First-principles data

- α-quartz germanium(IV) oxide, Cd substituting for Ge (Cd(Ge)): DFT (r2SCAN) local moment on the Cd atom (charge +3, in its PAW sphere) 0.00 μB